Calculated properties

| Formula | Symmetry | Case | Functional | Remark | Result |
|---|---|---|---|---|---|
| amorphous HfO2 with 6.7 OH per nm² | - | reaction [C2H3O2]* + HfCp2Me2 → Me* + [C2H3O2]Hf(C5H5)2Me* (HfCp2Me2 = bis(cyclopentadienyl)dimethylhafnium) at a full inhibitor layer of acetic acid (bound by AcOH + OH* → C2H3O2* + H2O; 6.7 per nm²), 1.19 nm² cell | r²SCAN+rVV10 | not checked against measurements; one patch of a glass that a learned potential made | energy change of reaction from isolated reactants to adsorbed products 0.97 eV |
| amorphous InGaZnO4 with 6.9 OH groups/nm² | - | C atom (bonded to 3 H and N; one of 2 alike) of intact adsorbed SiH3(NMe2), θ = 0.86 nm⁻² | r²SCAN on r²SCAN+rVV10 geometries | one small patch, and a learned potential made the glass; the surface is metastable, as it has a lower form; partly dissociated, with a bond stretched by over 18% | ground-state partial charge on C from Bader analysis 0.27 e; net Bader charge of the core-ionized carbon atom, core-hole charge included -0.78 e; gain in QTAIM electron population of the adsorbate due to the core hole (exaggerates the charge transfer) 0.14; range of initial-state C 1s core-level shifts among like atoms (max − min) 0.21 eV |
| dissociation of adsorbed CH3CNHC into adsorbed CH3CNC and H on Ru(10-15) | - | - | optB88-vdW//rev-vdW-DF2 | the same calculation in rev-vdW-DF2 missed its lab check | barrier height from the adsorbed reactant to the transition state 1.28 eV |
| Si(100)-(2×1), with one H on each dimer atom, then modified (H replaced by Cl: 6.8 per nm²) | - | recoil ejection of Cl from the surface, kick along the outward normal to the Cl atom, which has 1 Cl-Si bond to the surface and is outermost, 1.18 nm² cell at 0 K, one trajectory after a recoil of 5.111 eV | r²SCAN molecular dynamics | - | local moment μ_Cl (within atomic spheres, t = 10.13 fs) 0.00 μB; local moment μ_Cl (within atomic spheres, t = 22.51 fs) 0.00 μB; local moment μ_Cl (within atomic spheres, t = 38.02 fs) 0.00 μB; local moment μ_Cl (within atomic spheres, t = 58.61 fs) 0.41 μB; local moment μ_Cl (within atomic spheres, t = 82.46 fs) 0.50 μB |
| pristine Mo(110) | - | O atom (in C5O5W; bonded to C, and to 3 Mo of the surface) of the adsorbed product of the step W(CO)6 → W(CO)5* + CO*, θ = 0.89 nm⁻² | RPBE ΔSCF on r²SCAN+rVV10 geometries | its lab check passed, but had no case like this; the product may have lower forms | O 1s BE (vs. EF, one-point calibration to experiment) 531.76 eV |
| dried amorphous SiO2, with strained, exposed Si and 1.4 free OH per nm² | - | O atom (in CHO2; bonded to C; accepting an H bond from O) of reacted HCOOH (split into CHO2 (on Si) and H (on O)), coverage 0.69 per nm² | r²SCAN+rVV10 | one small patch, and a learned potential made the glass; the surface is metastable, as it has a lower form; other products may be lower | O–C bond length 1.20 Å; acceptor···H separation in the H bond accepted from O–H 2.03 Å; vertical distance above the highest heavy atom of the adsorbate-free surface 0.9 Å |
| beta-silicon nitride | P6_3/m | O on the N site neighboring Mg on the Si site, charge -1, Cs symmetry, atom: the defect's O, with 2 Si and 1 Mg as neighbours | r²SCAN | - | maximum eigenvalue of the atom's 3×3 on-site Hessian block (all other atoms frozen) 36.2 eV/Å²; self-force constant along the middle principal axis with the rest of the lattice frozen 22.2 eV/Å²; on-site force constant along the softest direction (all other atoms fixed) 8.07 eV/Å² |
| Rh(CH2CHCH2)(CH2CHCH) adsorbed on the Rh(211) surface | - | - | RPBE//rev-vdW-DF2 | the same calculation in rev-vdW-DF2 missed its lab check | reaction energy of formation from solid rhodium, gaseous CH4 and gaseous H2 6.30 eV |
| 4H-silicon carbide | - | N interstitial neighboring Ti on the Si site, 4H polytype, charge state -1, point group Cs | RPBE at r²SCAN's lattice | - | nitrogen–carbon bond distance in the defect center 1.383 Å |
| wurtzite ZnO with Ga on 8.33% of the cation sites and compensating vacancies on 4.17% of the cation sites | - | stress-free, one quasi-random Zn42Ga4O48 cell | HSE | not checked against measurements | open-circuit longitudinal sound velocity along the c axis 6.20 km s⁻¹ |
| antipolar orthorhombic (Pbca) HfO2 with Lu on 6.25% of the cation sites and Ta on 6.25% of the cation sites | - | stress-free, one quasi-random Hf28Lu2Ta2O64 cell | r²SCAN | not checked against measurements | ΔE relative to the polar Pca2_1 phase -15.5 meV per formula unit |
| amorphous Al2O3 with 7.2 OH/nm² | - | reaction Mo(CO)6 → Mo(CO)5* + CO at a full inhibitor layer of bis(dimethylamino)dimethylsilane (bound by SiMe2(NMe2)2 + H* → SiC4H12N* + C2H7N; 1.8 per nm²), surface cell area 1.11 nm² | r²SCAN+rVV10 | one patch of a glass that a learned potential made; the slab has a lower form | Mo–O distance of the forming or breaking bond in the activated complex 2.69 Å; Mo–C distance of the forming or breaking bond in the activated complex 2.76 Å |
| α-gallium nitride | - | Mo interstitial, energetically preferred configuration in each charge state | DD-r²SCAN | not checked against measurements | minimum principal component of the elastic dipole tensor, charge state +3, Fermi level at the valence band maximum (positive for expansion) 16.1 eV; intermediate principal value of the elastic dipole tensor (positive = expansive) for charge state +3, Fermi level at the VBM 27.9 eV; maximum principal elastic dipole, charge +3, EF − E_VBM = 0 (positive for expansion) 29.5 eV |
| pristine Ir(111) | - | Si atom (in SiH; bonded to H, and to 3 Ir of the surface; one of 2 alike) of reacted Si2H6 (split into H2Si2 (on Ir) and 4 × H (on Ir)), θ = 0.98 nm⁻² | RPBE ΔSCF on r²SCAN+rVV10 geometries | not checked against measurements; other products may be lower | work-function-corrected Si 2p3/2 BE shift (adsorbate-free surface Φ added) relative to Si bonded to 3 H and Si in gas-phase Si2H6 -1.38 eV |
| gas-phase reaction Fe(acac)3 + NH3 → Fe(NH2)(acac)2 + Hacac | - | acac: acetylacetonato | transition-state theory on ωB97M-V//PBE0-D3(BJ) | not checked against measurements; the saddle lies below the separated products; a ground state's spin is unsure; a lower saddle may have been missed; the barrier from the reactants' complex may be much higher | base-10 logarithm of the per-molecule reaction rate in s⁻¹ at 200 °C and p(co-reactant) = 100 Pa -7.0; base-10 logarithm of the per-molecule reaction rate in s⁻¹ at 300 °C and p(co-reactant) = 100 Pa -5.4; base-10 logarithm of the per-molecule reaction rate in s⁻¹ at 400 °C and p(co-reactant) = 100 Pa -4.2 |
| V4Al23 | P6_3/mmc | - | optB88-vdW//rev-vdW-DF2 | - | ΔHf -0.2 eV atom⁻¹ |
| TaC | Fm-3m | W migration by the interstitial mechanism | r²SCAN | - | Bader atomic charge of tungsten in the transition-state configuration 0.83 e; local magnetic moment on W in the transition state 0.0 μB; relaxation volume ΔV_rel at the transition state 26.9 Å^3; d_min(W-C) at the TS 1.95 Å; d_min(W-Ta) at the TS 2.21 Å |
| Nb | Im-3m | in shear on (110) along [1-11], other stresses relaxed | RPBE | not checked against measurements | shear strain (engineering) at peak stress 21 % |
| initial complex formed between NbI5 and SiF2 in the gas phase en route to the insertion product Nb(SiF2I)I4 | - | singlet spin state | r²SCAN-D4//ωB97X-D3(BJ) | not checked against measurements | ΔH_298 with respect to the isolated reactants -35.5 kJ mol⁻¹ |
| gas-phase electron-impact dissociative ionization e + Ni(O)H → NiH⁺ + O + 2e | - | - | ωB97M-V//ωB97X-D3(BJ) | not checked against measurements; a ground state's spin is unsure | minimum energy thermochemically required for the reaction at 0 K 11.43 eV |
| CC(O)CC(CF2)O(ads) → CCCC(CF2)O(ads) + O(ads) on Al-terminated θ-phase CuAl2(001) | - | - | r²SCAN+rVV10//rev-vdW-DF2 | not checked against measurements; the surface itself rearranges | reaction energy with each species adsorbed separately -1.52 eV |
| S–Zn pair (neutral atoms, isolated) | - | head-on approach along the lowest potential curve found, at the stated c.m. energy | scalar-relativistic MP2 | not checked against measurements | classical turning point at 1 eV 1.634 Å; classical turning point at 3 eV 1.545 Å; classical turning point at 10 eV 1.377 Å; classical turning point at 30 eV 1.163 Å; classical turning point at 100 eV 0.901 Å; classical turning point at 300 eV 0.693 Å |
| a-InGaZnO (In:Ga:Zn = 1:1:4) | - | Zn atom (bonded to 4 O; 2.47 Å from the defect) at interstitial H (charge +1; as a hydroxyl; nearest metals Zn at 2.3 Å, Zn at 2.4 Å, Zn at 2.5 Å, Zn at 2.6 Å and In at 2.7 Å) | HSE06 on r²SCAN geometries | such values missed their lab check; a learned potential made the glass | C_Q (e²qQ/h) of ⁶⁷Zn -18.7 MHz |
| substitutional Ag at the Ni site 0.7 Å below the Si-terminated NiSi2(111) surface | - | Ag does not stay on-site when relaxed | RPBE on rescaled rev-vdW-DF2 geometries | the same calculation in rev-vdW-DF2 missed its lab check on pure metals | Ag-for-Ni substitutional energy E_subst (reference states: pure solid Ag, pure ferromagnetic solid Ni) 2.05 eV |